Calculations on amorphous SiO2/HfO2 with a mixed-oxide dipole layer (75% Sr, 25% Gd) with r2SCAN meta-GGA (remark: a learned potential made the glass) yield a ΔVT of -1.02 V, an added thickness of 2.57 Å and an energy difference ΔE per cation relative to the parent oxide crystal of -0.886 eV.